DFT results

Q: What does r²SCAN give for ordered Ta₀.₅Nb₀.₅ (Pmm2, No. 25)?
A: The bulk modulus B is 188 GPa.

Q: What does MACE-MPA-0 (machine-learned potential) give for Zr₂Mn (I4/mmm, No. 139)?
A: The bulk modulus B is 96 GPa.